Computed values

Compound & Symmetry & Theory & Rigidity modulus [GPa] & Young's modulus [GPa] \\
\hline
B$_{2}$CIr$_{2}$La & #139 & r²SCAN & 79 & 213 \\